Calculated properties

When KCuC2 (P4/mmm) is calculated with HSE06, the K_0 is 32 GPa. We ran r2SCAN on ZnIn4P4Se (R3m) and found that its formation energy per atom is -0.46 eV per atom. When CdTlAsSe (R3m) (on the lattice of CdInAsSe) is calculated with r2SCAN, the average nearest-neighbor distance is 2.631 Å and the mean Tl-site bond distance (CN = 4) is 2.659 Å. We ran LAK on YBi2O4Br (P4/mmm) and found that its calculated minimum direct band gap is 2.471 eV.